First-principles data

Task: estimate the revPBE result for HfGeO4 (hafnium germanate) (Cmmm, orthorhombic).
Answer: m_h* (harmonic average over directions) 1.748 m_0

Q: What does mBJ give for Cd5HgZn2Se8 (P3m1, trigonal)?
A: The m_h* (harmonic average over directions) is 0.456 m_0.

Q: What does LDA+U give for AgNbO3 (silver niobate) (R3c, rhombohedral)?
A: The m_h* (harmonic average over directions) is 1.682 m_0.

Task: estimate the r²SCAN result for K3Li3PAs (R3m, rhombohedral) (remark: doubtful).
Answer: m_h* (harmonic average over directions) 1.879 m_0